Calculated properties

[HSE06 hybrid DFT] N on O's site near the interface of amorphous Al2O3 on amorphous InGaZnO4, 6.6 Å into the amorphous InGaZnO4 from interface 2, at a site bonded to 2 Ga + 1 In + 1 Zn (remark: one site in one model; includes a wider rearrangement of the stack; not converged with the cell's size; its depth differs with its charge; this method missed its lab check): U_eff (q = 0) = -0.86 eV
[TASK] O vacancy near the interface of HfO2/SiO2 on Si(001) (model 2), a-SiO2, 0.6 Å from interface 3, the 2nd SiO2/HfO2 interface, 1 Hf + 1 Si nearest neighbours (remark: one site in one model; a nearby site is lower; a lower state of another sort isn't counted; the same calculation in HSE06 missed its lab check): U_eff (q = +1) = 0.03 eV
[HSE06 hybrid DFT] oxygen interstitial (O_i) in the vicinity of the Al2O3–4H-SiC(0001) interface, 5.0 Å deep on the 4H-SiC side of interface 2, C-face 4H-SiC(000-1)/Al2O3, 1 C + 2 Si bonds at q = +2, 3 Si bonds at q = -2 (remark: one site in one model; involves a charge that breaks a bond of the interface's own; this method missed its lab check): U_eff (q = 0) = 2.41 eV, U_eff (q = -1) = 0.43 eV
[HSE06 hybrid DFT] interstitial-type O defect near the boundary of non-crystalline ZrO2 on non-crystalline Al2O3, d = 2.6 Å from interface 2 into a-Al2O3, first shell: 2 Al / 1 O (charge +2), 3 Al (charge -2) (remark: one site in one model; the defect moves or rebonds away from this site; its depth differs with its charge; this method missed its lab check): U_eff (q = 0) = 1.33 eV
[HISS] interstitial hydrogen near the Al2O3/Si(001) heterointerface, 7.9 Å into the Si from interface 2 (lower Si(001) face against Al2O3), q=+1 bonding 2 Si, q=-1 bonding 1 Si (remark: one site in one model; its depth differs with its charge; the same calculation in HSE06 missed its lab check): U_eff (q = 0) = -0.15 eV
[r2SCAN meta-GGA] Si on C's site near the interface of nitrided SiO2 on the polar faces of 4H-SiC, 3.1 Å into the 4H-SiC from interface 2, the C face, (000-1), of 4H-SiC against nitrided SiO2, at a site bonded to 4 Si (remark: one site in one model; includes a wider rearrangement of the stack; not converged with the cell's size; a broken-symmetry spin state; the same calculation in HSE06 missed its lab check): U_eff (q = +3) = -0.10 eV, U_eff (q = +2) = 0.09 eV
[TASK] interstitial-type O defect near the boundary of non-crystalline Al2O3 on non-crystalline SiO2, d = 2.7 Å from interface 1 into a-Al2O3, first shell: 1 Al / 1 Si (charge 0), 3 Al (charge -2) (remark: one site in one model; includes a wider rearrangement of the stack; the defect moves or rebonds away from this site; not converged with the cell's size; its depth differs with its charge; the same calculation in HSE06 missed its lab check): U_eff (q = -1) = -1.24 eV
[TASK] interstitial H near the orthorhombic Hf0.5Zr0.5O2(100)/amorphous Al2O3 interface, within amorphous Al2O3, 3.6 Å off interface 1, attached to 1 O in charge state q = +1, to 2 Al in charge state q = -1 (remark: one site in one model; includes a wider rearrangement of the stack; the same calculation in HSE06 missed its lab check): U_eff (q = 0) = -3.53 eV
[r2SCAN meta-GGA] nitrogen on the oxygen site near the interface of a-HfO2 on a-InGaZn4O7, interface 2, depth 1.7 Å into a-HfO2, 3 hafnium neighbors (remark: one site in one model; includes a wider rearrangement of the stack; not converged with the cell's size; the same calculation in HSE06 missed its lab check): U_eff (q = +4) = 0.67 eV
[HISS] N on O's site in amorphous InGaZnO4 of low density (4.75 g/cm³), at an O site originally bonded to Ga at 1.84 Å, In at 2.04 Å, In at 2.11 Å (remark: a learned potential made the glass; not checked against measurements, and a related check on crystals missed; a single hole may be bound too weakly; one site in one model): effective correlation energy U_eff = -0.37 eV
[r2SCAN meta-GGA] near-interface O vacancy in a-SiO2/β-Ga2O3(010), 3.7 Å from interface 1 on the β-Ga2O3 side, 3-fold Ga-coordinated site (remark: one site in one model; the same calculation in HSE06 missed its lab check): U_eff (q = +1) = -0.38 eV
[HISS] V_Ga near the Al2SiO5/GaN(0001) interface, depth 3.5 Å in GaN, interface 1 = Ga-polar (0001) GaN meeting Al2SiO5, 4 N nearest neighbours (remark: one site in one model; the defect moves or rebonds away from this site; includes a wider rearrangement of the stack; not converged with the cell's size; an unsure charge correction; the same calculation in HSE06 missed its lab check): U_eff (q = +3) = 0.64 eV
[r2SCAN meta-GGA] Si vacancy near the interface of Hf0.5Zr0.5O2/SiO2 on Si (001), on the Si side, 1.7 Å from interface 1 (SiO2 on the top (001) face of Si), site with 4 Si nearest neighbors (remark: one site in one model; a nearby site is lower; a lower state of another sort isn't counted; includes a wider rearrangement of the stack; not converged with the cell's size; the same calculation in HSE06 missed its lab check): U_eff (q = -1) = 0.17 eV
[TASK] interstitial Ga near a-SiO2 on a-InGaZnO4, model 2, 0.9 Å past interface 2 into the amorphous InGaZnO4, for q = +3 bound to 5 O, for q = +1 bound to 3 O + 1 Si (remark: one site in one model; includes a wider rearrangement of the stack; not converged with the cell's size; an unsure charge correction; its depth differs with its charge; the same calculation in HSE06 missed its lab check): U_eff (q = +2) = -4.74 eV
[HSE06 hybrid DFT] a Si vacancy near the interface of SiO2 on relaxed Si0.5Ge0.5(001), 1.8 Å into the Si0.5Ge0.5 from interface 2, at a site bonded to 1 Ge + 1 O + 2 Si (remark: one site in one model; the defect moves or rebonds away from this site; includes a wider rearrangement of the stack; not converged with the cell's size; this method missed its lab check): U_eff (q = +1) = 0.34 eV, U_eff (q = 0) = 0.22 eV
[HSE06 hybrid DFT] silicon on the hafnium site near the interface of a-HfO2 on a-SiO2, interface 2, depth 0.3 Å into a-HfO2, 7 oxygen neighbors (remark: one site in one model; involves a charge at which the stack's own anions bond to each other; not converged with the cell's size; this method missed its lab check): U_eff (q = +1) = -0.98 eV
[DD-PBE0] single O2 molecule in an interstitial position in amorphous 2:1 Ga-Zn oxide, void-adjacent site whose q = 0 configuration is triplet O2 with neither O metal-bound (remark: a learned potential made the glass; not checked against measurements, and a related check on crystals missed; one site in one model): effective correlation energy U_eff = -0.70 eV
[r2SCAN meta-GGA] interstitial H near the interface of Si2N2O on Si(001), 1.0 Å into the Si from interface 1, bonded to 1 Si at charge +1, bonded to 1 Si at charge -1 (remark: one site in one model; includes a wider rearrangement of the stack; its depth differs with its charge; the same calculation in HSE06 missed its lab check): U_eff (q = 0) = -2.22 eV
[HISS] V_Ga near the HfO2/GaN(0001) interface, depth 3.5 Å in GaN, interface 1 = Ga-polar (0001) GaN meeting HfO2, 4 N nearest neighbours (remark: one site in one model; the defect moves or rebonds away from this site; includes a wider rearrangement of the stack; a broken-symmetry spin state; the same calculation in HSE06 missed its lab check): U_eff (q = +1) = -0.85 eV
[r2SCAN meta-GGA] interstitial-type O defect near the boundary of non-crystalline Al2O3 on non-crystalline In3GaZn2O8, 3.6 Å into the amorphous Al2O3 from interface 1, bonded to 1 Al + 1 In + 1 O at charge +1, bonded to 3 Al at charge -2 (remark: one site in one model; not converged with the cell's size; the same calculation in HSE06 missed its lab check): U_eff (q = -1) = 0.16 eV
[HISS] interstitial C near the interface of SiO2 on Si(001) (model 2), 1.3 Å into the Si from interface 1, bonded to 3 Si at charge +1, bonded to 3 Si at charge -2 (remark: one site in one model; its rebonding leaves an atom further out short of a bond; the same calculation in HSE06 missed its lab check): U_eff (q = -1) = 0.00 eV
[HISS] nitrogen on the oxygen site near the Al2O3/GaN(0001) interface, in a-Al2O3, 0.8 Å from interface 1 with the Ga face (0001) of GaN, bonded to 2 Al and 1 Ga (remark: one site in one model; the same calculation in HSE06 missed its lab check): U_eff (q = 0) = 0.74 eV
[HSE06 hybrid DFT] interstitial-type F defect near the boundary of non-crystalline Al2O3 on non-crystalline InGaZn4O7, host a-Al2O3, depth from interface 1: 5.3 Å, bonded neighbors: 2 Al at q = +1, 1 Al at q = -1 (remark: one site in one model; includes a wider rearrangement of the stack; involves a charge at which the stack's own anions bond to each other; its depth differs with its charge; this method missed its lab check): U_eff (q = 0) = -0.05 eV
[r2SCAN meta-GGA] O vacancy in the interfacial region between Al2O3 and the As-terminated In0.5Ga0.5As(001) substrate, 3.6 Å into the amorphous Al2O3 from interface 2, the lower As-terminated (001) face of In0.5Ga0.5As against Al2O3, at a site bonded to 3 Al (remark: one site in one model; includes a wider rearrangement of the stack; not converged with the cell's size; a lower structure may be missing; the same calculation in HSE06 missed its lab check): U_eff (q = +1) = -1.33 eV